Simulation summary

SOGGA run on Ti4RuNi3Si4 (space group Pm) finished: density of electronic states g(E) within roughly 0.4 eV on either side of the Fermi level = 0.700 states/eV per atom
optB88-vdW run on MgLa2Al7 (space group P-4m2), Cd(Al) (site 1 of 5), on 1 of 28 sublattice sites finished: density of electronic states g(E) within roughly 0.4 eV on either side of the Fermi level = 0.430 states/eV per atom